* CrN2 (P-6m2), neutral N interstitial, 36-atom cell: PBEsol (remark: doubtful: the moment doesn't fit the electron count, so bands are partly filled on this k-mesh) total spin magnetic moment of the cell 0.852 μB, maximum local spin moment 0.135 μB
* Pd (palladium) (Fm-3m), substitutional rhenium, Re doping level: 12.5%: PBEsol+SOC (remark: doubtful) total spin magnetic moment of the cell 0.450 μB
* CaRuO4 (I41/amd), neutral Ca interstitial, 48-atom cell: PBEsol total spin magnetic moment of the cell 0.006 μB, maximum local spin moment 0.787 μB
* AlRuCrHf (F-43m), molybdenum-on-chromium substitution, 1 out of 8: GAM (remark: doubtful: the moment doesn't fit the electron count, so bands are partly filled on this k-mesh) total spin magnetic moment of the cell 23.78 μB, maximum local spin moment 3.071 μB